{"formula": "ScHf3C2S2", "sg": "P3m1", "xc": "r2SCAN+SOC", "DOS within ~0.2 eV of EF [states/eV per atom]": 0.323}
{"formula": "WMoRuPt", "sg": "Pmmm", "xc": "r2SCAN", "remark": "without LO-TO splitting", "top zone-centre optical mode [1/cm]": 209}